Calculated properties

crystal  symmetry  case  method  result
Cd2PbS3  P-3m1  on the lattice of Mg2PbS3  DFT (r2SCAN)  conduction-band effective mass 0.23 m₀
MgTi2O4  Cmcm  -  revTPSS  density of states N(E) averaged over approximately EF ± 0.4 eV 0.420 states/eV per atom